DFT results

Within r2SCAN, Mg5Ga4Sn (space group P4/mmm) is found to have an interband ε2 (0.5 eV) of 58, an interband ε2 (0.75 eV) of 25, an interband ε2 (1 eV) of 42, an interband ε2 (1.25 eV) of 14, an interband ε2 (1.5 eV) of 7.0 and an interband ε2 (2 eV) of 15.
Within r2SCAN, orthorhombic Ca2PtZn5 (space group Cmcm) is found to have an interband ε2 (3 eV) of 7.1 and an interband ε2 (5 eV) of 4.3.
Within r2SCAN, hexagonal Hf4AlC2P (space group P-6m2) is found to have an interband ε2 (0.5 eV) of 16, an interband ε2 (0.75 eV) of 16, an interband ε2 (1 eV) of 10, an interband ε2 (1.25 eV) of 15, an interband ε2 (1.5 eV) of 19 and an interband ε2 (2 eV) of 16.
tetragonal La2PdCu3Al4 (space group P-4m2) was studied in r2SCAN, where its interband ε2 (0.5 eV) equals 77, its interband ε2 (0.75 eV) equals 45, its interband ε2 (1 eV) equals 30, its interband ε2 (1.25 eV) equals 23, its interband ε2 (1.5 eV) equals 18 and its interband ε2 (2 eV) equals 12.
Within r2SCAN, Ni6InSb (space group Pmm2) is found to have an interband ε2 (0.5 eV) of 76, an interband ε2 (0.75 eV) of 48, an interband ε2 (1 eV) of 35, an interband ε2 (1.25 eV) of 29, an interband ε2 (1.5 eV) of 24 and an interband ε2 (2 eV) of 15.
cubic MgRhPtGa (space group F-43m) was studied in r2SCAN, where its interband ε2 (3 eV) equals 12 and its interband ε2 (5 eV) equals 6.5.
fcc Th was studied in r2SCAN, where its interband ε2 (0.5 eV) equals 65, its interband ε2 (0.75 eV) equals 53, its interband ε2 (1 eV) equals 67, its interband ε2 (1.25 eV) equals 78, its interband ε2 (1.5 eV) equals 47 and its interband ε2 (2 eV) equals 35.
tetragonal Zr3Ru2Pd (space group P4/mmm) was studied in r2SCAN, where its interband ε2 (0.5 eV) equals 58, its interband ε2 (0.75 eV) equals 56, its interband ε2 (1 eV) equals 41, its interband ε2 (1.25 eV) equals 27, its interband ε2 (1.5 eV) equals 25 and its interband ε2 (2 eV) equals 18.
Sr5LaSe6 (space group C2/m) was studied in r2SCAN+rVV10, where its interband ε2 (0.5 eV) equals 0.21, its interband ε2 (0.75 eV) equals 0.08, its interband ε2 (1 eV) equals 0.25, its interband ε2 (1.25 eV) equals 0.61, its interband ε2 (1.5 eV) equals 0.27 and its interband ε2 (2 eV) equals 0.21.
tetragonal AcMg6In2 (space group P4/mmm) was studied in r2SCAN, where its interband ε2 (3 eV) equals 8.4 and its interband ε2 (5 eV) equals 2.2.
Within r2SCAN, tetragonal ScHf2InC (space group P4/mmm) is found to have an interband ε2 (3 eV) of 26 and an interband ε2 (5 eV) of 7.5.
Within r2SCAN, Ta4ZnSi (space group I422) is found to have an interband ε2 (3 eV) of 19 and an interband ε2 (5 eV) of 9.3.